Computed values

r2SCAN+rVV10 predicts that D022 Pd3Nb (I4/mmm) has a formation enthalpy of -0.45 eV atom⁻¹.
r²SCAN gives a (105)-oriented tetragonal Re2Ta3 surface (I4/mmm) a surface energy σ of 3.25 J/m^2.
r2SCAN+rVV10 predicts that triclinic TiO2(HF)·H2O (P-1) has an atomic volume of 8.6 Å^3/atom.
HSE06 gives orthorhombic Y2TiO5 (Pnma) a calculated direct band gap of 5.39 eV, a calculated band gap in the presence of spin-orbit coupling of 5.25 eV, a theoretical density of 4.76 g/cm^3 and a signed distance to the hull of all other phases (positive above) of -29 meV per atom.
r²SCAN gives hexagonal ZrO a mean surface energy of the equilibrium morphology of 1.71 J/m^2, a dominant facet family's share of the equilibrium crystal shape (ECS) area of 58 %, a particle flatness (Wulff model) of 1.13, an elongation of the equilibrium crystal shape of 1, a sphericity of the Wulff shape of 0.93 and a ΔE_f (5 nm particle) of -2.737 eV atom⁻¹.
r²SCAN gives rhombohedral Ta2B2C (R-3m) a formation enthalpy of -0.69 eV atom⁻¹.
r²SCAN predicts that Cs5Mo4AsO16 (P1) has a net magnetization of 0.00 Bohr magnetons per atom.
r²SCAN predicts that rhombohedral Nb3Bi2BaCsO12 (R32) has a mean surface energy of the equilibrium morphology of 0.33 J/m^2, a dominant facet family's share of the equilibrium crystal shape (ECS) area of 53 %, a particle flatness (Wulff model) of 2.69, an elongation of the equilibrium crystal shape of 1, a sphericity of the Wulff shape of 0.78 and a ΔE_f (5 nm particle) of -2.413 eV atom⁻¹.
r²SCAN predicts that the neutral V_{O} defect in rhombohedral Ru4HgAg3O12 (R3m) has a ΔM_tot per vacancy of -1.28 μB.
r2SCAN+rVV10 predicts that trigonal Be2MgP2 (P-3m1) has an atomic volume of 14.2 Å^3/atom.
r2SCAN+rVV10 gives hexagonal Zn6HgO7 (P63) a net magnetization of 0.00 Bohr magnetons per atom.
r²SCAN predicts that tetragonal Al4InLiNa2Rb8F24 (P4/mmm) has a formation enthalpy of -3.36 eV atom⁻¹.
r2SCAN+rVV10 gives a (110)-oriented triclinic ReNbO6 surface (P-1) an ionisation energy I at the semilocal level of 8.55 eV and an electron affinity (semilocal DFT) of 7.05 eV.
r²SCAN predicts that rhombohedral MnSiTe3 (R-3) has a formation enthalpy of -0.30 eV atom⁻¹.
revTPSS predicts that tetragonal Ni2Se (P4/nmm) has an atomic volume of 12.7 Å^3/atom.
r²SCAN predicts that a (110)-oriented orthorhombic Al4InN5 surface (Cmc21) has a surface energy σ of 2.17 J/m^2.
PBEsol predicts that rhombohedral Hf3Li2N4 (R-3m) has a theoretical density of 10.65 g/cm^3, a signed distance to the hull of all other phases (positive above) of 25 meV per atom and a density of states at the Fermi energy of 0.22 per eV per atom.
r2SCAN+rVV10 gives trigonal BaSe3S4 (P3) a theoretical density of 3.75 g/cm^3, a signed distance to the hull of all other phases (positive above) of 85 meV per atom and a cohesion energy of 3.41 eV atom⁻¹.
r²SCAN gives the (0001) surface of Nb3C2O2 (R-3m) a surface energy σ of 0.08 J/m^2.
HSE06 with spin-orbit coupling where it matters, averaged at 300 K, over all directions gives Hf2N2Te (Immm) (carriers: holes) a ⟨m_h*⟩ (HSE06) of 0.66 mₑ.
PBEsol gives cubic Hg2Rh3P (P4132) a bulk modulus of 187 GPa.
derived from a search for surface states (r2SCAN) predicts that cubic PoO2 (Fm-3m) (remark: the crystal distorts in a learned potential) has a fraction of the bulk semilocal band gap retained at the surface of 91 %.
r²SCAN gives tetragonal MoSi2 a majority-minus-minority spin polarisation of the current of 0.00 %, a lowest Drude plasma frequency in any crystal direction of 2.15 eV, a maximum plasma frequency over all directions of 2.64 eV, a ρλ product of 58.8 10⁻¹⁶ Ω m², a product of bulk resistivity and mean free path along the most favourable axis of 50.1 10⁻¹⁶ Ω m² and a resistivity scaling figure of merit ρ_0 × λ (worst axis) of 64.4 10⁻¹⁶ Ω m².
the study of a defect (r2SCAN, against HSE06's band edges) gives the N_{O} defect in paraelectric Al2BaO4 a ΔH_f of the defect at E_F = E_VBM + E_g/2 in its most favorable growth limit of 2.14 eV.
HSE06 gives monoclinic Sn5O6 (C2/c) a calculated direct band gap of 2.24 eV.
r2SCAN, from the Fermi surface gives ScCoSb (F-43m) an average unscreened plasma frequency of 3.05 eV.
r²SCAN predicts that ZrSnO3 (P21/c) has a net magnetization of 0.00 Bohr magnetons per atom.
r²SCAN predicts that PdCu6 (R-3m) has a net magnetization of 0.00 Bohr magnetons per atom.
r2SCAN+D4 predicts that AgMo6Te6 (C2/m) has a theoretical density of 7.31 g/cm^3, a signed distance to the hull of all other phases (positive above) of -12 meV per atom and a density of states at the Fermi energy of 0.28 per eV per atom.
r2SCAN+rVV10 predicts that K2S11 (C2) has a ΔE_f (5 nm particle) of -0.298 eV atom⁻¹.
r²SCAN gives Ti3Te2O12 (R-3) an energy gain upon hole self-trapping of 0.55 eV, a STH level depth of 1.67 eV and a STH level depth on oxygen of 1.67 eV.
r²SCAN gives hexagonal TaKO2 (P63/mmc) a formation enthalpy of -2.30 eV atom⁻¹.